Calculated properties

compound  system  theory  result
pre-reaction complex of the gas-phase ligand exchange Nb(CH3)3Cl2 + SiH2Cl2 → Nb(CH3)2Cl3 + SiH2ClCH3  multiplicity = 1  ωB97X-D3(BJ)  d(Nb–C) for the bond broken by the reaction 2.13 Å; Nb-C Mayer bond order (bond broken by the reaction) 1.14; d(Si–Cl) for the bond broken by the reaction 2.05 Å; Si-Cl Mayer bond order (bond broken by the reaction) 1.12; Nb–Cl distance (bond formed in the reaction) 3.82 Å; MBO of the Nb–Cl bond that forms in the reaction 0.04
gas-phase ligand-exchange reaction NbCl5 + Al(CH3)3 → Nb(CH3)Cl4 + Al(CH3)2Cl  -  ωB97X-D3(BJ)  r_Nb–C (new bond in product 1) 2.14 Å; Mayer bond order between the newly bonded Nb and C atoms in the first product 1.13; Hirshfeld charge of Nb in the first product 0.75 e; Al-Cl bond length in the second product (bond formed by the reaction) 2.11 Å; Mayer's bond order for the new aluminum-chlorine bond in the second-listed product 1.14; Hirshfeld atomic charge of Al in the second reaction product 0.58 e
the gas-phase ligand exchange Nb(CH3O)5 + Al(CH3)3 → Nb(CH3O)4(CH3) + Al(CH3O)(CH3)2  -  ωB97X-D3(BJ)  r_Nb–C (new bond in product 1) 2.18 Å; Mayer bond order between the newly bonded Nb and C atoms in the first product 1.06; Hirshfeld charge of Nb in the first product 0.94 e; Al-O bond length in the second product (bond formed by the reaction) 1.70 Å; Mayer's bond order for the new aluminum-oxygen bond in the second-listed product 1.14; Hirshfeld atomic charge of Al in the second reaction product 0.62 e